Compound & Symmetry & Theory & Result \\
\hline
TlBi2CrO6 & R3 & r2SCAN+U & distance to the convex hull 97 meV atom⁻¹; crystallographic density Dx 9.29 g/cm^3; formation energy E_f calculated with spin–orbit coupling (SOC) -1.336 eV per atom \\
Rb3As2Br9 & P-3m1 & r2SCAN+rVV10 & distance to the convex hull 0.0 meV atom⁻¹; E_coh per atom 2.75 eV per atom; crystallographic density Dx 4.14 g/cm^3 \\